With HSE06-D3(BJ)//r²SCAN+rVV10, we obtain for the etch step (*O)3SiF + H2(g) → (*O)2SiHF + *OH (H2 breaking the Si-O back bond) on a-SiO$_{2}$ (4.1 OH/nm²) (1.45 nm² slab cell, reaction at the Si with starting bonds of 1.58 Å to F and 1.60, 1.61 and 1.63 Å to O, of which the 1.63 Å one is cleaved) (remark: r2SCAN+rVV10 missed its lab check on barriers; one patch of a glass that a learned potential made; one site of one small amorphous model; the reference surface relaxed to a lower form; the surface is metastable, as it has a lower form) an activation barrier (from the adsorbed state) of 2.39 eV, a transition-state energy (relative to the separated reactants) of 2.30 eV and a reverse barrier of 2.27 eV.
With r²SCAN+rVV10, we obtain for the reaction Si2H6 → SiH3* + SiH3* on clean Si(100)-p(2×2) with buckled dimers (lateral cell area: 1.18 nm²) (remark: this method missed its lab check on barriers; a lower path may exist; an approximate top, which may be no true saddle) an activation barrier (from the adsorbed state) of 0.69 eV and a transition-state energy (relative to the separated reactants) of 0.05 eV.